DFT results

MgAg2SiS2Se2 in C2 by MS0 => formation energy -0.60 eV atom⁻¹
U2Mn in P6/mmm by MS1 (remark: doubtful) => formation energy -0.02 eV atom⁻¹